Computed values

diamond-cubic Ge, Ge vacancy paired with substitutional Ga (v(Ge)–Ga(Ge)), at the measured lattice, charge 0, spin 1/2, about Cs symmetry, nucleus: Ge with 4 Ge at 2.45 to 2.46 Å, 4.15 Å from the atom with the most spin, mean of 2 alike; r2SCAN on HSE06 geometries (remark: sensitive to the k-mesh; rough, as it's sensitive to the k-mesh; the isotropic part lacks core polarization); a_iso(⁷³Ge) -13.9 MHz; anisotropic ⁷³Ge hyperfine coupling constant b (A∥ = a + 2b) -1.95 MHz
α-quartz GeO2 (P3121), Hf on Ge's site next to a vacancy of O, charge +1, spin 1/2, about C1 symmetry, nucleus: Ge with 3 O at 1.77 to 1.78 Å, with the most spin; r2SCAN on HSE06 geometries (remark: this charge is never the stable one; the isotropic part lacks core polarization); a_iso(⁷³Ge) -634 MHz; anisotropic ⁷³Ge hyperfine coupling constant b (A∥ = a + 2b) -21.4 MHz
zinc-blende SiGe (F-43m), Mn on Si's site, an ordered alloy, charge +1, spin 1, about Td symmetry, nucleus: Ge with 4 Si at 2.40 to 2.41 Å, 6.07 Å from the atom with the most spin, mean of 12 alike; DD-PBE0 on HSE06 geometries (remark: may be spin-contaminated; the isotropic part lacks core polarization); a_iso(⁷³Ge) -0.10 MHz; anisotropic ⁷³Ge hyperfine coupling constant b (A∥ = a + 2b) 0.60 MHz